Calculated properties

| Compound | Symmetry | Case | Functional | Result |
|---|---|---|---|---|
| Sr2ZrO4 | Pbca | - | DFT (r2SCAN) | volume 15.4 Å³/atom |
| FeSc2RuTe6 | Pm | - | r2SCAN+rVV10 | formation energy -0.80 eV/atom |
| Nb2VN3 | P-6m2 | - | DFT (r2SCAN) | largest atomic moment 1.35 μB; magnetisation 0.00 T; size of the spin polarisation at Fermi level 0.00 %; lead of parallel spins over the best other order -62 meV per magnetic atom |
| Cs8AuIn8Ga3 | R-3c | - | r2SCAN+rVV10 | shear modulus 8 GPa; Young's modulus 21 GPa |
| LaCo2AlO5 | Cmcm | - | r2SCAN+U | largest atomic moment 2.57 μB; magnetisation 0.00 T; lead of parallel spins over the best other order -9 meV per magnetic atom |
| Co3Pd9Te8 | R32 | - | DFT (r2SCAN) | magnetic moment 0.00 μB/atom |
| Fe3CoAl4 | I4/mmm | double counting: fixed, bands: r2scan, kelvin: 600 | r2SCAN+DMFT at 600 K with a fixed double counting, paramagnetic | paramagnet's gap by DMFT 0.0 eV; paramagnet's largest lasting local moment along one axis by DMFT 0.63 μB; largest instantaneous local moment along one axis by DMFT 1.71 μB |
| Mn6Ga2Ge | C2/m | - | DFT (r2SCAN) | shear modulus 49 GPa; Young's modulus 123 GPa |